First-principles data

SnRh4FeMn2 in Pmmn
functional: r²SCAN
computed band gap: 0.00 eV

Ni16Co13 in I-43m
functional: r²SCAN
computed band gap: 0.00 eV

Na3GeTeSe2 in P21/c
functional: r2SCAN+rVV10
computed band gap: 2.10 eV

Sc5Ni3 in P63/mcm
functional: r²SCAN
computed band gap: 0.00 eV

Sc12CsSi2Te12 in P-3m1
functional: r2SCAN+rVV10
computed band gap: 0.00 eV

ScNa3Cl6 in R-3
functional: HSE
computed band gap: 5.72 eV

IrInCs2Te2Se2 in R-3m
functional: r²SCAN
computed band gap: 0.76 eV

AlZr2N in Cmcm
functional: r²SCAN
computed band gap: 0.00 eV

MgSeO4·3H2O in P2_13
functional: HSE
computed band gap: 6.18 eV

ordered Mg0.125Zn0.875O in P3m1
functional: HSE
computed band gap: 2.82 eV

fluorite-type manganese(II) fluoride
functional: HSE
computed band gap: 5.31 eV
measured: MnF2 (rutile, P42/mnm): band gap 9.0 eV

Y4As2Se3 in C2/m
functional: HSE
computed band gap: 0.86 eV